First-principles data

wz-AlN with a cation-site In concentration of 4.17%, stress-free, one Al46In2N48 SQS, homogeneous ferroelectric reversal along the path through the layered-hexagonal nonpolar reference by LDA (remark: not checked against measurements) -> switching barrier E_b 217.3 meV per formula unit, reaction energy of polarization switching, E_final − E_initial, without dopant rearrangement 0.0 meV per formula unit, spontaneous polarization P_s (half the switched charge along c) 135.1 μC/cm²
initially unpassivated NiAl(110) with bromine adsorbed to an areal density of 8.7 atoms/nm², removal of one surface atom as Ni(g), 0.92 nm² surface cell by rev-vdW-DF2//r2SCAN+rVV10 (remark: not checked against measurements; an upper bound) -> minimum removal energy over the sites sampled, any ligands coming from the surface 5.45 eV
Cu(111) (clean surface), H2 adsorbed on a full inhibitor layer of 2,2,6,6-tetramethyl-3,5-heptanedione (enol) (bound by Hthd → C11H19O2* + ½ H2; 1.3 per nm²), 1.48 nm² supercell by optB88-vdW//r2SCAN+rVV10 (remark: r2SCAN+rVV10 missed its lab check on layers' densities and losses) -> molecular adsorption energy, E(surface + molecule) − E(surface) − E(molecule) 0.02 eV
gas-phase dissociation GeMe2(tBu)⁺ → GeMe2 + tBu⁺ by ωB97M-V//ωB97X-D3(BJ) (remark: not checked against measurements; a structure keeps a stray imaginary mode) -> energy of dissociation at 0 K 2.17 eV
single N-for-O substitution in an amorphous oxide with cation composition In:Ga:Zn = 2:3:1, O site with d(O–Ga) = 1.87 Å and d(O–In) = 2.12, 2.14 Å in the defect-free cell by HSE06 (relaxed in HSE06) (remark: a learned potential made the glass; not checked against measurements, and a related check on crystals missed; one site in one model) -> E_CBM - E(+/0) 0.63 eV, E_CBM - E(0/-) 0.84 eV, E(+/-) - E_VBM 1.95 eV, E(+/0) - E_VBM 2.06 eV, E(0/-) - E_VBM 1.84 eV
the second transition state in the aqueous cleavage of the Ti-N bond of Ti(OOH)(OH)2-NHTi(OH)3 (a cluster model of titanium nitride in peroxide) by HCl, 3 further explicit waters, etchant at 1 mol/L, its parts already together, a path on which the metal first binds the new group; at this point: Ti-N breaks by ωB97M-V/SMD//B3LYP-D4 -> WBI of the Ti–N bond to the leaving group 0.05, IAO charge on the central Ti atom 1.37 e, leaving-nitrogen IAO charge -0.89 e
fragmentation of adsorbed CHCCHCHC into CCHCHC and CH adspecies on Si-terminated NbSi2(10-12) by optB88-vdW//rev-vdW-DF2 (remark: not checked against measurements) -> reaction energy for separately adsorbed reactants and products -0.40 eV
surface reaction MoO2(CH3)Cl_ads → MoO2Cl_ads + CH3_ads over Mo(111) by rev-vdW-DF2 -> Mo-C bond length in the transition state (breaking bond) 2.83 angstrom, magnitude of the imaginary vibrational wavenumber at the saddle point, slab kept rigid 153 cm⁻¹, total net Bader charge of the adsorbed species in the TS geometry -2.24 e, zero-point energy correction to the forward activation energy -0.01 eV
amorphous HfO2 with 6.7 OH per 100 Å² of surface, reaction Hf(NMe2)4 → HfC8H24N4(H)* (in which the surface's O-H bond parts, with what it took from the surface in brackets; Hf(NMe2)4 = tetrakis(dimethylamido)hafnium) at a full inhibitor layer of hexamethyldisilazane (bound by SiMe3(NHSiMe3) + H* → SiC3H9* + SiC3H11N; 2.5 per nm²), 1.19 nm² supercell by ωB97M-V//r2SCAN+rVV10 (remark: not checked against measurements; a product has no bond to the surface, and might desorb; one patch of a glass that a learned potential made) -> reaction energy to the adsorbed products, relative to the separated reactants -0.92 eV
adsorbate-free m-ZrO2(-111), reaction Zr* + 4 HCOOH(g) → Zr vacancy holding 4 H + Zr(HCOO)4(g) at a top Zr atom (originally bonded to 6 O), 1.33 nm² surface cell by RPBE//r2SCAN+rVV10 (remark: r2SCAN+rVV10 missed its lab check on which materials etch) -> energy change of the overall reaction per etched atom -0.93 eV
BN [F-43m], coherent twin boundary on (111), a rotation twin, under 2% tensile biaxial strain in the plane by r2SCAN (remark: not checked against measurements) -> planar fault energy 121 mJ/m²
amorphous indium gallium oxide with an atomic In:Ga ratio of 1:1, Ga atom (neighbours O at 1.82, 1.86 and 1.96 Å; H at 1.61 Å; nearest metal Ga at 2.86 Å; 1.61 Å from the defect) at interstitial H (charge -1; as H on metal; nearest metals Ga at 1.6 Å, Ga at 2.0 Å, Ga at 2.8 Å, In at 3.2 Å and In at 3.2 Å) by r2SCAN (remark: not checked against measurements; a learned potential made the glass; usually not the lowest form at this charge; without the cell's charged background, about 0.2 eV higher per unit of positive charge; with the core hole its sign may differ) -> initial-state Ga 1s core-level shift (CLS) from the mean Ga binding energy in the defect-free film -0.07 eV, initial-state gallium 1s core-electron binding energy minus that of the same atom without the defect -0.09 eV
XeF2 adsorbed on OH-terminated amorphous InGaZnO4 (6.9 OH nm⁻²), coverage 0.86 per nm², reacted: split into Xe (unbound), F (on Ga and Zn) and F (on Ga), 2 Xe-F bonds opened by HSE06-D3//r2SCAN+rVV10 (remark: not checked against measurements; one small patch, and a learned potential made the glass; the surface is metastable, as it has a lower form; other products may be lower) -> energy of reactive adsorption from the gas phase, negative for exothermic adsorption -1.07 eV
adsorbed ZnCl on Rh(111) by rev-vdW-DF2 -> Bader net charge Q_ads 0.11 e, adsorbate-induced work function change, one adsorbate per 1.01 nm² 0.82 eV, ω_max of the adsorbate (harmonic) 405 cm⁻¹
Si3N4 [P6_3/m], β-Si3N4 prototype, compression ∥ [2-1-10], all other σ_ij = 0 by r2SCAN (remark: the structure may change to another form before the highest stress) -> true compressive stress at 18.5% compression 44.9 GPa, true compressive stress at 19% compression 45.4 GPa, true compressive stress at 20% compression 47.1 GPa, true compressive stress at 22% compression 50.1 GPa, true compressive stress at 24% compression 52.8 GPa, true compressive stress at 25% compression 54.3 GPa
gas-phase dissociative electron attachment e⁻ + BCl3(py) → BCl2(py)⁻ + Cl, py: pyridine by r2SCAN-D4//ωB97X-D3(BJ) (remark: not checked against measurements) -> 0 K thermochemical threshold energy 2.77 eV
gas-phase reaction HfI4 + HOSiH2OSiH2OH → Hf(OSiH2OSiH2OH)I3 + HI, second reactant: a molecular model of a pair of neighbouring silanols; surface modeled: silica by r2SCAN-D4//ωB97X-D3(BJ) (remark: not checked against measurements; the new group bends back onto the metal, which a surface may not allow) -> Δ_rH(298 K) -62.2 kJ/mol
GaAs [F-43m], N substituting for As at the As-core Lomer edge dislocation, Burgers vector 1/2⟨110⟩, line along ⟨110⟩, glide plane (001), core structure: 5/7 ring, one defect per 16.0 Å of line by dielectric-dependent r2SCAN hybrid on r2SCAN geometries (remark: the same calculation in r2SCAN missed its lab check in Si; the crystal between the cell's cores is strongly sheared) -> E_b to the dislocation (q = 0, E_b > 0 attractive) 1.82 eV
partially F-substituted Si(100)-(2×1):Cl (one Cl per dimer atom, 6.8 Cl nm⁻² exchanged for F), reaction Cl(surface) + HF(g) → F(surface) + HCl(g), 1.18 nm² surface cell by (RPA+rSE)@PBEsol//r2SCAN+rVV10 (remark: r2SCAN+rVV10 missed its lab check on metals) -> average reaction energy from zero to this coverage -0.25 eV
the third transition state in the aqueous cleavage of the Si-O bond of Si(OH)3-OHf(OH)3 (a cluster model of a silicate of Hf) by HF, 3 further explicit waters, etchant at 1 mol/L, associative path; at this point: Si-O breaks by ωB97M-V/SMD//B3LYP-D4 -> WBI of the Si–O bond to the leaving group 0.12, IAO charge on the central Si atom 1.97 e, leaving-oxygen IAO charge -0.87 e
antipolar orthorhombic (Pbca) HfO2 with La on 3.12% of the cation sites and F on 1.56% of the anion sites, stress-free, one quasi-random Hf31LaO63F cell by r2SCAN+rVV10 (remark: not checked against measurements) -> relative energy with respect to the ferroelectric Pca2_1 phase -18.8 meV per formula unit
[Ta(O2)2(OH)3]²⁻ dissolved in water, pentagonal bipyramidal, singlet, ligand bound by 4 O; ligand, in any protonation state: peroxide by B3LYP-D4/C-PCM with 12 explicit outer waters -> d_av(Ta–O_ligand) 2.024 angstrom, d_avg(Ta–OH) 2.035 angstrom, H-bond count with outer waters (solute as donor) 2, number of hydrogen bonds accepted from outer-sphere water molecules 9
α-cristobalite SiO2(101) surface with a single-silanol density of 4.9 nm⁻², reaction O-H* + AlEt3 → O-AlEt2* + C2H6 (first ligand exchange), 1.63 nm² surface cell by transition-state theory on r2SCAN+rVV10 (remark: this method missed its lab check on barriers) -> log10 of the rate constant in s⁻¹ from the adsorbed state at 100 °C 6.6, log10 of the rate constant in s⁻¹ from the adsorbed state at 200 °C 7.9, log10 of the rate constant in s⁻¹ from the adsorbed state at 300 °C 8.7, log10 of the rate constant in s⁻¹ from the adsorbed state at 400 °C 9.3
the gas-phase abstraction MoO2Cl2 + CH3 → MoO2Cl + CH3Cl by PW6B95-D3(BJ)//ωB97X-D3(BJ) (remark: the same calculation in ωB97M-V missed its lab check on activation energies; the saddle lies below the separated products) -> enthalpic barrier at 298 K from infinitely separated reactants along the doublet reaction path 43.9 kJ/mol
clean AlN(10-10), reaction Ga (adatom) + Al (top layer) → Ga (top layer) + Al (adatom) (an adatom's exchange into the top layer), 1.23 nm² cell by RPBE//r2SCAN+rVV10 (remark: not checked against measurements) -> E_rxn 1.76 eV, energy of reaction to the product, lowest-energy site found 1.58 eV
elementary step NHN* + * → N2* + H* on Ru(10-15) by rev-vdW-DF2 (remark: this method missed its lab check) -> E_TS − E_IS, with the adsorbed reactant as initial state 1.07 eV
fourth transition state in the aqueous oxidation of the Si-Si bond of SiF3-SiH3 (a cluster model of silicon) by HO2⁻, 3 further explicit waters, etchant at 1 mol/L, multistep oxidation; at this point: Si-O breaks by B3LYP-D4/C-PCM -> d(Si–Si) for the bond to the leaving group 2.368 angstrom, imaginary frequency magnitude 53 cm⁻¹
Σ77 (645)[11-2] symmetric tilt grain boundary in fcc Ir by PBEsol + spin-orbit coupling + Landauer transport (remark: the same calculation in r2SCAN missed its lab check) -> Sharvin-corrected specific resistance 0.523 fΩ m², 1 − T̄ (T̄ = mean electron transmission probability) 49.1 %, Landauer conductance per unit area 0.9376 ×10¹⁵ S/m²
adsorbed Cu cluster of size n = 2 on Pt(111), best structure from the search, no reaction with the substrate by PBEsol (remark: the same calculation in r2SCAN+rVV10 missed its lab check) -> E_b = [n E_adatom/slab − E_cluster/slab − (n − 1) E_slab]/n 0.06 eV, single-atom removal energy, referenced to an isolated adatom on the surface 0.12 eV, excess energy per atom relative to the bulk metal 0.42 eV, binding energy per atom relative to free atoms (positive = bound) 3.66 eV
bare (010) surface of NiSi (space group Pnma, b < a and b < c), C atom (bonded to H and 2 C, and to Ni of the surface) of intact adsorbed hexafluoroacetylacetone (enol), surface coverage 0.89 nm⁻² by RPBE ΔSCF on r2SCAN+rVV10 geometries (remark: not checked against measurements; the thin slab distorts; the surface is metastable, as it has a lower form) -> core-level C 1s binding-energy shift (relative to C bonded to H and 2 C in gaseous Hhfac, after adding the adsorbate-free surface's work function) -2.37 eV
Ru(acac)3 adsorbate on a clean Co(0001) slab, molecular adsorbate, areal density 0.68 nm⁻² by r2SCAN+rVV10 (remark: this method missed its lab check) -> adsorption energy (negative if bound) -2.34 eV
Cu2O(100) with 5.6 bridging OH per nm² (a model of copper's native oxide), MoCl5 adsorbed, 1.43 nm² cell by r2SCAN+rVV10 (remark: an electron probably moves on adsorption; includes a rearrangement of the surface) -> supercell dipole moment change due to adsorption, positive when the positive end points to the vacuum -1.08 e Å, ΔZPE for adsorption 0.00 eV, adsorption entropy ΔS_ads at 250 °C and 1 bar, harmonic approximation -184 J/(mol K)